Calculated properties

We ran DFT (r2SCAN) on BaNd2O4 (Pnma) and found that its enthalpy of formation is -3.39 eV/atom.